First-principles data

With HSE06 (relaxed in HSE06) + transition-state theory with r²SCAN prefactors, we obtain for interstitial H in amorphous Ga-Zn oxide (Ga:Zn = 2:1) (mean over sites) (remark: a learned potential made the glass; not checked against measurements) a log10 of the lowest-barrier hop's rate per second (charge -1, from H on metal to a hydroxyl, at 250 °C) of -1.2.

Calculations on a Zn atom (neighbours O at 1.88, 1.89 and 1.95 Å; nearest metal In at 2.95 Å; 2.12 Å from the defect) at an O vacancy (charge +2; the missing O was bonded to 1 Ga and 3 Zn; nearest metals Zn at 2.1 Å, Zn at 2.3 Å, Ga at 2.9 Å, Zn at 2.9 Å and Zn at 3.4 Å) in a-InGaZnO (In:Ga:Zn = 1:1:2) with HSE06 on r²SCAN geometries (remark: such values missed their lab check; a learned potential made the glass) yield a quadrupole coupling C_Q of ⁶⁷Zn of 50.2 MHz and a field-gradient asymmetry η of 0.46.

Calculations on Hf segregant at the Ti-terminated Mo(110)/TiN(111) coincidence interface (one solute atom per 0.98 nm², matched at 14:13 surface cells, rotated by 0.8°, TiN strained by 0.2% and -2.7%) with DFT-r2SCAN (remark: not checked against measurements; an idealized interface, with no sites tried inside the TiN) yield a free-surface segregation energy from a substitutional site in bulk Mo (negative if bound) (solute on the Mo fracture surface) of -0.72 eV.

With DFT-HSE06, we obtain for the Ta–Zn complex (Ta_Sn–Zn_Sn) in cassiterite (SnO2) (charge +1, spin 1, about C1 symmetry, nucleus: Sn with 6 O at 2.01 to 2.15 Å, 2.15 Å from the atom with the most spin, mean of 2 alike) (remark: the isotropic part lacks core polarization) a principal ¹¹⁹Sn hyperfine value (smallest in size) of 65.0 MHz, a principal ¹¹⁹Sn hyperfine value (middle in size) of 67.3 MHz and a principal ¹¹⁹Sn hyperfine value (largest in size) of 75.0 MHz.

With PBEsol on HSE06 geometries, we obtain for substitutional Mo on the Si site (Mo_Si) in beta-SiC (3C polytype, charge 0, spin 1, about Td symmetry, nucleus: Si with 4 C at 1.89 Å, 4.36 Å from the atom with the most spin, mean of 6 alike) (remark: the isotropic part lacks core polarization) an isotropic ²⁹Si hyperfine coupling a of -1.19 MHz and an axial ²⁹Si hyperfine coupling b (A∥ = a + 2b) of -0.17 MHz.

With DFT-r2SCAN, we obtain for Ce-doped β-Ga2O3 (C2/m, 1.67% of Ga sites substituted, 6.3×10²⁰ cm⁻³) (periodic array of neutral dopants, site beside 6 O, at the undoped r2SCAN lattice, no spin-orbit coupling) (remark: not checked against measurements; dopant states pin the Fermi level, so the carrier count is an estimate) a mean energy of the minority-spin Ce f level in the conduction band (above the valence band edge) of 5.28 eV, a bottom of the minority-spin Ce f level in the conduction band (above the valence band edge) of 5.04 eV, a top of the minority-spin Ce f level in the conduction band (above the valence band edge) of 5.86 eV, a filling of the minority-spin Ce f level in the conduction band of 0.0 % and a share on Ce of the minority-spin Ce f level in the conduction band of 86 %.

Calculations on the Ni-decorated Σ13(510)/[001] STGB in bcc-Mo (interstitial, 3.95 solute atoms per nm²) with LAK + Landauer transport (remark: the same calculation in r2SCAN missed its lab check on pure metals' clean boundaries; may not be converged) yield a specific resistance added to the clean boundary's of 0.022 fΩ m², a specific resistance of 0.647 fΩ m², a mean electron reflection probability of 43.6 % and a Landauer conductance per area of 0.6738 ×10¹⁵ S/m².

With harmonic transition-state theory on r²SCAN+rVV10//rev-vdW-DF2, we obtain for the splitting of surface-bound SiH3CH3 into adsorbed SiH2CH3 and one hydrogen adatom on the silicon-terminated (110) face of Mo3Si precovered with 11.1 carbon atoms per square nanometer (1.35 nm² cell) (remark: the same calculation in rev-vdW-DF2 missed its lab check on clean surfaces' barriers; the layer has a lower arrangement that the search missed; the surface itself rearranges; counts from the reactant's rearranged layer; may include a further rebuilding of the surface; any barrier to entering the layer is left out) a log10 of the reaction probability per collision from the gas (300 °C, if the layer doesn't block it) of -3.2.

With r²SCAN on HSE06 geometries, we obtain for the Sr–W complex (Sr_Hf–W_Hf) in HfZrO4 in Pc, No. 7 (polar orthorhombic phase, Hf and Zr in alternate (001) planes, charge +1, spin 1/2, about C1 symmetry, nucleus: Zr with 7 O at 2.03 to 2.29 Å, 4.02 Å from the atom with the most spin) (remark: this charge is never the stable one) a quadrupole coupling eQVzz/h of ⁹¹Zr of 21.6 MHz and a net spin on the atom (in its Voronoi cell) of 0.008 electrons.

With DFT-HSE06, we obtain for the C–vacancy complex (C_N–V_Al) in AlN (net spin 1 μB at charge -1 and 0 μB at charge -2) (remark: one charge is never the lowest (negative U); such barriers missed their lab check, and real ones can be far lower) a Marcus capture barrier (electron capture at charge -1) of 2.50 eV and a Marcus capture barrier (hole capture at charge -2) of 1.15 eV.

Calculations on gaseous S2 (name: disulfur) with binary-encounter-Bethe (BEB) theory on G0W0 levels//ωB97X-D3(BJ) (remark: not checked against measurements) yield a total electron-impact ionization cross section at 70 eV of 7.35 Å², a total electron-impact ionization cross section at 100 eV of 6.84 Å², a total electron-impact ionization cross section at 200 eV of 5.08 Å², a total electron-impact ionization cross section at 500 eV of 2.83 Å² and a total electron-impact ionization cross section at 1000 eV of 1.67 Å².

With r²SCAN with half a core hole, we obtain for an O atom (neighbours Ga at 1.89 Å (which has 4 O), Ga at 1.94 Å (5 O), Zn at 1.99 Å (3 O), Zn at 2.18 Å (4 O); 2.5 Å from the defect) at an O vacancy (charge 0; the missing O was bonded to 1 Ga and 3 Zn; nearest metals Zn at 1.5 Å, Ga at 1.7 Å, Zn at 1.8 Å, Zn at 2.5 Å and Ga at 3.3 Å) in amorphous ternary oxide containing gallium and zinc in a mole ratio of 1 to 1 (1 eV broadening, energy scale calibrated to ZnO's measured peak) (remark: such values missed their lab check; a learned potential made the glass) an onset of the O K-edge absorption (where the cross-section reaches 0.25 Mb) of 532.73 eV, a centroid of the O K-edge absorption (over 528 to 548 eV) of 539.34 eV, a peak energy of the O K-edge absorption (1st of 4 peaks) of 534.7 eV, a peak energy of the O K-edge absorption (2nd of 4 peaks) of 538.6 eV, a peak energy of the O K-edge absorption (3rd of 4 peaks) of 544.2 eV and a peak energy of the O K-edge absorption (4th of 4 peaks) of 546.9 eV.

With r²SCAN molecular dynamics, we obtain for one impact of a neutral 75 eV Ar atom on fluorinated monoclinic HfO2(-111) surface with 18.3 F atoms per nm² (incident along the normal, aimed at a point 0.1 Å from the highest Hf atom, on a line that passes 0.54 Å from F 1.8 Å above the top and 0.10 Å from Hf at the top, slab at 0 K, depths below the host's highest atom, negative above it) (remark: one trajectory, not a mean) a gain in potential energy (at 154.3 fs) of 26.27 eV and a gain in potential energy (at 488.7 fs) of 17.20 eV.

With DFT-HSE06, we obtain for H-decorated O vacancy near the interface of amorphous HfO2 on amorphous InGa3Zn2O8 (2.0 Å into the amorphous HfO2 from interface 1) (remark: one site in one model; includes a wider rearrangement of the stack; a lower structure may be missing; the passivant doesn't stay bonded at the defect; its depth differs with its charge; not checked against measurements) a passivation reaction energy (negative if exothermic) exchanging atoms with H2 molecules (Fermi level at mid-gap of amorphous InGa3Zn2O8) of -1.84 eV.

Calculations on the gas-phase reaction SiF3(O2CH) → SiF3 + O2CH with CCSD(T)//PBE0-D3(BJ) (remark: not checked against measurements; a large T1 diagnostic; the program warned about an electronic state) yield a bond dissociation enthalpy at 298 K of 535.4 kJ/mol.

With HSE06 on r²SCAN geometries, we obtain for a Zn atom (bonded to 4 O; 3.72 Å from the defect) at an O vacancy holding one H (charge -1; as H on metal; the missing O was bonded to 2 Ga and 2 Zn; nearest metals Zn at 1.3 Å, Ga at 1.9 Å, Ga at 2.4 Å, Zn at 2.5 Å and Zn at 2.9 Å) in a-InGaZnO (In:Ga:Zn = 1:1:4) (remark: such values missed their lab check; a learned potential made the glass; metals trap two of the electrons, and in HSE06 such forms are almost never as stable as charge +1) a quadrupole coupling C_Q of ⁶⁷Zn of 23.4 MHz.

Calculations on an In atom (neighbours O at 2.01, 2.12, 2.12, 2.27 and 2.31 Å; nearest metal Zn at 3.01 Å; 2.61 Å from the defect) at an O vacancy (charge +2; the missing O was bonded to 3 In and 1 Ga; nearest metals Ga at 2.3 Å, In at 2.6 Å, In at 2.6 Å, In at 2.6 Å and Zn at 2.7 Å) in amorphous In-Ga-Zn oxide (In:Ga:Zn = 4:1:1) with r²SCAN ΔSCF (remark: not checked against measurements; a learned potential made the glass; without the cell's charged background, about 0.2 eV higher per unit of positive charge) yield a core-level In 3d binding-energy shift (relative to its element's mean in the defect-free film) of 0.62 eV.

Calculations on the etch step (*Ge)2(*GeH)Ge(CH3) + HCl(g) → (*Ge)2GeCl(CH3) + *GeH2 (HCl breaking the Ge-Ge dimer bond) on H/Ge(100)-(2×1) with H-Ge-Ge-H dimers (1.28 nm² cell) with r²SCAN+rVV10 yield a Ge-Cl distance at the transition state (a bond that the reaction forms) of 3.23 Å, a Ge-H distance at the transition state (a bond that the reaction forms) of 1.78 Å, a Cl-H distance at the transition state (a bond that the reaction breaks) of 1.92 Å, a Ge-Ge distance at the transition state (a bond that the reaction breaks) of 3.09 Å and a lower bound on the transition state's imaginary frequency of 646 cm-1.

With DFT-r2SCAN, we obtain for an O atom (bonded to 2 Ga and 2 Zn; to 2 Ga and 1 Zn without the defect; 2.67 Å from the defect) at interstitial H (charge -1; as a hydroxyl; nearest metals Ga at 2.3 Å, Ga at 2.6 Å, Ga at 2.7 Å, Zn at 3.0 Å and Ga at 3.2 Å) in amorphous ternary oxide containing gallium and zinc in a mole ratio of 5 to 1 (remark: not checked against measurements; a learned potential made the glass; metals trap two of the electrons; includes a lasting rearrangement of the glass; without the cell's charged background, about 0.2 eV higher per unit of positive charge; with the core hole its sign may differ) an initial-state O 1s binding-energy shift (relative to its element's mean in the defect-free film) of -0.42 eV and an initial-state O 1s binding-energy shift (relative to the same atom without the defect) of 0.22 eV.

Calculations on Ni diffusion in Rh (bulk) with RPBE (remark: the same calculation in r2SCAN missed its lab check) yield a migration barrier of the pair of substitutional Ni and a vacancy on Rh sites of 1.52 eV.

With LAK on r²SCAN geometries, we obtain for an O atom (bonded to 3 Ga; 3.57 Å from the defect) at an O vacancy holding one H (charge -1; as H on metal; the missing O was bonded to 3 Ga; nearest metals Ga at 1.9 Å, Ga at 2.0 Å, Ga at 2.2 Å, Ga at 3.0 Å and Ga at 3.2 Å) in amorphous Ga2O3 (remark: such values missed their lab check; a learned potential made the glass; metals trap two of the electrons) a quadrupole coupling C_Q of ¹⁷O of 4.37 MHz.

Calculations on C substituting for Si close to the interface of SiO2 with the polar 4H-SiC surfaces (1.7 Å into the amorphous SiO2 from interface 1, the Si face, (0001), of 4H-SiC against SiO2, at a site bonded to 4 O) with DFT-r2SCAN (remark: one site in one model; shallow levels aren't counted) yield a stable charge across the gap of 4H-SiC of 0.00 e.

Calculations on the band of the torsion of OH bonded to B (mixed with the skeletal bend at B bonded to three O; the lower in wavenumber of 2 such; 2 modes per cell) at the reacting site before the step B-O-H* + Hf(NMe2)4 → B-O-Hf(NMe2)3* + HNMe2 (earlier: BCl3 binds at O-H and loses Cl as HCl, then H2O replaces the grafted group's Cl with OH, releasing HCl (twice)) on α-cristobalite SiO2(101) surface with 4.9 single silanol groups per nm² (1.6 nm² cell) with DFT-PBEsol (remark: not checked against measurements; less sure, as it couples to atoms that were held) yield an infrared intensity (per cell, field normal to the surface) of 85 km/mol.

Calculations on AlAs:Zn (F-43m, N_Zn = 6.8×10²⁰ cm⁻³, 3.12% of Al sites) (periodic array of neutral dopants, at the undoped r2SCAN lattice, no spin-orbit coupling) with HSE06 on r²SCAN geometries (remark: this method missed its lab check) yield an optical effective mass of the holes of 0.528 m_e and a unscreened plasma energy of 1.33 eV.

Calculations on an ordered monolayer of the thiol C12H23F3S (R-SH → RS* + ½ H2, R = 12,12,12-trifluorododecyl) on clean (100) facet of TiN (3.74 molecules per nm², 1 per cell) with rev-vdW-DF2 (remark: this kind of calculation missed its lab check) yield a monolayer thickness (from the uncoated surface's top atom to the molecules', not counting H) of 12.5 Å.

With ωB97M-V//ωB97X-D3(BJ), we obtain for the gas-phase ion-pair formation e⁻ + P(iPr)3 → P(iPr)2⁻ + iPr⁺ + e⁻ (remark: not checked against measurements) a thermochemical threshold energy at 0 K of 9.12 eV.

With ωB97X-D3(BJ), we obtain for the gas-phase reaction between SiHCl3 and SiHCl yielding the insertion product SiHCl2SiHCl2 a Si-Cl distance (reacting bond in the first reactant) of 2.03 Å, a Si-Cl Mayer bond order (reacting bond in the first reactant) of 1.22 and a Hirshfeld charge on the Si in the first reactant of 0.35 e.

With DD-PBE0, we obtain for oxygen interstitial (O_i) in a-In-Ga-Zn-O with In:Ga:Zn = 3:1:2 (at a site where it rests at charge 0 as a peroxide ion, with O bonded to Zn at 1.93 Å, In at 2.44 Å, and O bonded to In at 2.27 Å, In at 2.31 Å, In at 2.32 Å) (remark: a learned potential made the glass; not checked against measurements, and a related check on crystals missed; a single hole may be bound too weakly; one site in one model; includes a lasting rearrangement of the glass; a lower form of another sort isn't counted) a transition level below conduction band (0/-1) of 0.94 eV, a transition level below conduction band (-1/-2) of 1.89 eV, a transition level above valence band (0/-1) of 2.15 eV and a transition level above valence band (-1/-2) of 1.19 eV.

With rev-vdW-DF2//r²SCAN+rVV10, we obtain for the etch step *OH + *OH → *O + H2O(g) (H2O forming from OH and a neighbouring OH; once the site has reacted with 2 HF) on bare rutile GeO2(110) slab (1.07 nm² cell) (remark: not checked against measurements; sensitive to the slab's thickness; the initial surface may have a lower form) an activation barrier of 2.02 eV and a reverse barrier (from the adsorbed products) of 0.79 eV.

With DD-PBE0 + transition-state theory with r²SCAN prefactors, we obtain for oxygen vacancy in amorphous mixed In–Hf oxide, metal ratio In:Hf = 5:1 (mean over sites) (remark: a learned potential made the glass; not checked against measurements; leaves out hops that are too fast for the theory, which lowers the mean) a log10 of the lowest-barrier hop's rate per second (charge +2, the vacancy moves, at 100 °C) of 4.7, a log10 of the lowest-barrier hop's rate per second (charge +2, the vacancy moves, at 250 °C) of 7.0 and a log10 of the lowest-barrier hop's rate per second (charge +2, the vacancy moves, at 400 °C) of 8.1.

With r²SCAN+rVV10, we obtain for a C atom (in C6H18N3Ti; bonded to 3 H and N; C-N 1.44 Å) of the adsorbed product of the step Ti(NMe2)4 → Ti(NMe2)3* + NMe2* on bare Ta(110) slab (coverage 0.81 per nm²) (remark: the product may have lower forms) a shortest bond length C-H of 1.09 Å, a longest bond length C-H of 1.10 Å and a height above the adsorbate-free surface's top heavy atom of 4.0 Å.

Calculations on the reaction Co(iPr-amd)2(g) + 2 SiH3CH3(g) → CoSi2(s) + 2 HiPr-amd(g) + C2H4(g) + 3 H2(g) (HiPr-amd: N,N'-diisopropylacetamidine, iPr-amd: N,N'-diisopropylacetamidinate) with r²SCAN+rVV10//rev-vdW-DF2 (remark: this method missed its lab check, putting depositions too far uphill) yield an electronic reaction energy of -0.90 eV, a reaction free energy with each gas at 1 bar (200 °C) of -2.80 eV, a reaction free energy with each gas at 1 bar (300 °C) of -3.17 eV and a reaction free energy with each gas at 1 bar (400 °C) of -3.55 eV.